DFT results

Crystal, Symmetry, Case, Theory, DOS near EF (about ±0.2 eV) [states/eV per atom]
CsCl-type RuSi, Pm-3m, -2.4% uniaxial strain along [111], LDA, 0.105